## step in which adsorbed CH3C(CH2)CHC(CH2)CH2 and adsorbed O react to give adsorbed CH3C(CH)CHC(CH2)CH2 and adsorbed OH on Ru(10-15)
harmonic transition-state theory on optB88-vdW//rev-vdW-DF2 results
remark: the same calculation in rev-vdW-DF2 missed its lab check on barriers
log10 of the forward rate constant in site⁻¹ s⁻¹ at 200 °C and unit coverages: -8.7
log10 of the forward rate constant in site⁻¹ s⁻¹ at 300 °C and unit coverages: -4.9
log10 of the forward rate constant in site⁻¹ s⁻¹ at 400 °C and unit coverages: -2.3
log10 of the reverse rate constant in s⁻¹ at 300 °C, per site at unit coverages: -0.6

## the reaction MoO2Cl2* → MoOCl2* + O* on Mo(110) precovered with 8.0 Cl per nm², 1.12 nm² cell
harmonic transition-state theory on r²SCAN+rVV10//rev-vdW-DF2 results
remark: the same calculation in rev-vdW-DF2 missed its lab check on clean surfaces' barriers; the layer rearranges into a higher form than its reference, and a lower one may exist; the saddle has no imaginary mode on a rigid slab; may be too fast, as any rise to the separated fragments isn't counted
log10 k_fwd (s⁻¹) at 200 °C: 2.8
log10 k_fwd (s⁻¹) at 300 °C: 4.5
log10 k_fwd (s⁻¹) at 400 °C: 5.7